At the rigid-ion Morse (force field) level, SrCaZr2O6 (P4mm) (remark: doubtful) shows a shear modulus (Hill average) of 98.65 GPa, a Young's modulus (Hill average) of 251.0 GPa, an elastic constant C11 of 415.0 GPa, an elastic constant C12 of 68.59 GPa, an elastic constant C13 of 67.55 GPa and an elastic constant C33 of 415.5 GPa.
At the PET-OMat-S (machine-learned potential) level, TiCrN2 (P3m1) shows a shear modulus (Hill average) of 139.3 GPa, a Young's modulus (Hill average) of 348.6 GPa, a highest zone-centre vibration of the computed cell of 570.8 cm⁻¹, an energy relative to the P-3m1 order of -1.996 meV/atom, a Poisson's ratio (Hill average) of 0.251 and a longitudinal speed of sound in a polycrystal of 8.508 km/s.
According to DFT-LDA, Sr2TiMnO6 (P4/mmm) (remark: not the ground state) has a shear modulus (Hill average) of 126.5 GPa, a Young's modulus (Hill average) of 314.6 GPa, an elastic constant C11 of 377.4 GPa, an elastic constant C12 of 117.4 GPa, an elastic constant C13 of 113.8 GPa and an elastic constant C33 of 391.4 GPa.
According to vdW-DF-C09, WZ indium monophosphide has a shear modulus (Hill average) of 29.57 GPa, a Young's modulus (Hill average) of 76.91 GPa, an elastic constant C11 of 107.2 GPa, an elastic constant C12 of 48.07 GPa and an elastic constant C13 of 35.65 GPa. Measurements on InP (F-43m) find a shear modulus of 34 GPa. Measurements on InP (zincblende, F-43m) find a Young's modulus of 93.8 GPa (isotropic polycrystal average).
At the PET-OMAD-S (machine-learned potential) level, TaNbC2 (P-6m2) shows a shear modulus (Hill average) of 77.12 GPa and a Young's modulus (Hill average) of 209.0 GPa.
At the MACE-MPA-0 (machine-learned potential) level, InGaAlP3 (P3m1) (on the lattice of InGaAlAs3) shows a shear modulus (Hill average) of 33.08 GPa, a Young's modulus (Hill average) of 80.53 GPa, an elastic constant C11 of 94.80 GPa, an elastic constant C12 of 24.41 GPa, an elastic constant C13 of 19.83 GPa and an elastic constant C33 of 109.8 GPa.
According to PET-OMat-S (machine-learned potential), Hf2NbMoC4 (R3m) has a shear modulus (Hill average) of 174.9 GPa, a Young's modulus (Hill average) of 430.7 GPa, an elastic constant C11 of 484.4 GPa, an elastic constant C12 of 147.6 GPa, an elastic constant C13 of 165.6 GPa and an elastic constant C33 of 475.8 GPa.
According to PET-MAD-S 1.6 (machine-learned potential), TaNb2Ru9 (P4/mmm) has a shear modulus (Hill average) of 86.31 GPa, a Young's modulus (Hill average) of 231.2 GPa, an elastic constant C11 of 290.6 GPa, an elastic constant C12 of 213.8 GPa, an elastic constant C13 of 215.4 GPa and an elastic constant C33 of 291.0 GPa.
According to r²SCAN+rVV10, HfSiC2 (P-4m2) has a shear modulus (Hill average) of 47.45 GPa, a Young's modulus (Hill average) of 130.9 GPa, an elastic constant C11 of 338.6 GPa, an elastic constant C12 of 63.26 GPa, an elastic constant C13 of 131.5 GPa and an elastic constant C33 of 301.8 GPa.
At the PET-OMat-S (machine-learned potential) level, B6PSb5 (P3m1) shows a shear modulus (Hill average) of 84.77 GPa, a Young's modulus (Hill average) of 200.3 GPa, an elastic constant C11 of 222.9 GPa, an elastic constant C12 of 50.93 GPa, an elastic constant C13 of 37.86 GPa and an elastic constant C33 of 245.4 GPa.
According to PET-MAD-S 1.6 (machine-learned potential), In3As2Sb (P2/m) has a shear modulus (Hill average) of 30.01 GPa, a Young's modulus (Hill average) of 76.98 GPa, a Poisson's ratio (Hill average) of 0.282, a longitudinal speed of sound in a polycrystal of 3.789 km/s, a transverse speed of sound in a polycrystal of 2.087 km/s and an elastic Debye temperature of 237.7 K.
According to GFN1-xTB (tight binding), InGa2As3 (I-4m2) has a shear modulus (Hill average) of 23.01 GPa, a Young's modulus (Hill average) of 61.28 GPa, an elastic constant C11 of 95.93 GPa, an elastic constant C12 of 36.38 GPa, an elastic constant C13 of 49.38 GPa and an elastic constant C33 of 83.85 GPa.